First-principles data

Q: What does DFT-r2SCAN give for Y2Zr2O7 in Fd-3m?
A: The volume is 13 Å^3/atom.

Q: What does DFT-r2SCAN give for hexagonal C$_3$GaTi$_2$Zr$_2$ in P6$_3$/mmc?
A: The volume is 14 Å^3/atom.

Task: estimate the DFT-HSE06 result for rhombohedral BeS$_4$Zn$_3$ in R3m.
Answer: volume 19 Å^3/atom

Q: What does r²SCAN+rVV10 give for cubic BiBr$_3$Sr$_3$ in Pm-3m?
A: The volume is 38 Å^3/atom.